Calculated properties

With r2SCAN, we obtain for Ce2AgO2S2 (P-3m1) a net moment of 0.14 μB/atom.

Calculations on NaV<sub>2</sub>O<sub>6</sub>H (C2/c) with r²SCAN shifted to the HSE06 gap yield a refractive index at long wavelengths of 1.91, an electronic permittivity of 3.64, a refractive index at 589 nm of 1.97, a birefringence at long wavelengths of 0.101, a birefringence at 589 nm of 0.101 and a Abbe number of 20.

Calculations on VCrMn<sub>2</sub> (P4/mmm) with r2SCAN yield a plasma frequency of 4.82 eV, a rms Fermi velocity of 6.35 ×10⁵ m/s, a resistivity times mean free path of 13.7 ×10⁻¹⁶ Ω m², a lowest plasma frequency of 4.79 eV, a highest plasma frequency of 4.88 eV and a resistivity times mean free path along best axis of 13.4 ×10⁻¹⁶ Ω m².

Calculations on La<sub>2</sub>Ir<sub>2</sub>Te (P6<sub>3</sub>/mmc) with r²SCAN+rVV10 yield a states at the Fermi level per eV per atom of its element (La 5d) of 0.12, a states at the Fermi level per eV per atom of its element (La 4f) of 0.025, a states at the Fermi level per eV per atom of its element (Ir 5d) of 0.49, a states at the Fermi level per eV per atom of its element (Te 5s) of 0.002 and a states at the Fermi level per eV per atom of its element (Te 5p) of 0.028.

Calculations on Li<sub>2</sub>SrYF<sub>8</sub> (I-4) with r2SCAN yield an energy of formation of -3.54 eV/atom.

Calculations on SnIrS (P21/c) with r²SCAN shifted to the HSE06 gap yield a calculated onset above band gap of 0.55 eV, an onset of direct absorption at 10 per μm of 1.56 eV, a direct absorption at 589 nm of 27 per μm and an efficiency of an ideal solar cell 0.5 μm thick by direct absorption of 15.1 %.

With r²SCAN+rVV10, we obtain for C14H9Fe2O7PS2 (P-1) an energy above hull of 326 meV/atom, a cohesive energy of 5.21 eV/atom and a density of 1.93 g/cm³.

With r2SCAN, we obtain for Li<sub>3</sub>CaCuN<sub>2</sub> (Imma) an electrons per atom (filled shells, Cu 3d) of 9.5, a band centre from the valence band top (filled shells, Cu 3d) of -2.94 eV, an electrons per atom (filled shells, N 2p) of 4.8 and a band centre from the valence band top (filled shells, N 2p) of -2.43 eV.